{"compound": "La4CuZn3", "space_group": "P4/mmm", "method": "DFT-r2SCAN", "volume [Å³/atom]": 25.9}
{"compound": "YNiBi2", "space_group": "P4/nmm, tetragonal", "method": "DFT-r2SCAN", "field gradient Vzz (Y) [×10²¹ V/m²]": -2.82, "field gradient's asymmetry (Y)": 0.00, "field gradient Vzz (Ni) [×10²¹ V/m²]": 0.83, "field gradient's asymmetry (Ni)": 0.00, "quadrupole coupling size (Ni) [MHz]": 3.24, "highest NQR line (Ni) [MHz]": 1.62}
{"compound": "La6ZnSi2", "space_group": "Immm", "method": "DFT-r2SCAN", "width of hyperbolic range [eV]": 0.00, "mean interband ε2 from 800 to 2500 nm": 42}
{"compound": "Rb2KIF6", "space_group": "P-1, triclinic", "method": "DFT-r2SCAN", "electron mass (at 8° from a) [m_e]": 1.6, "electron mass (at 14° from b) [m_e]": 4.3, "electron mass (at 9° from the normal to the ab plane) [m_e]": 7.9}
{"compound": "SmGa2", "space_group": "P6/mmm, hexagonal", "method": "DFT-r2SCAN", "reflectance (450 nm) [%]": 44, "reflectance (550 nm) [%]": 46, "reflectance (633 nm) [%]": 39, "reflectance (650 nm) [%]": 43}
{"compound": "Ba2Pt4AgGa3", "space_group": "P-4m2", "method": "DFT-r2SCAN", "interband ε2 (0.5 eV)": 69, "interband ε2 (0.75 eV)": 33, "interband ε2 (1 eV)": 36, "interband ε2 (1.25 eV)": 25, "interband ε2 (1.5 eV)": 16, "interband ε2 (2 eV)": 14}
{"compound": "CsCdVBr6", "space_group": "C2", "method": "r2SCAN+U+rVV10", "formation energy [eV/atom]": -1.25}
{"compound": "La3AuGa2", "space_group": "P4/mmm, tetragonal", "method": "DFT-r2SCAN", "reflectance (450 nm) [%]": 57, "reflectance (550 nm) [%]": 65, "reflectance (633 nm) [%]": 60, "reflectance (650 nm) [%]": 62}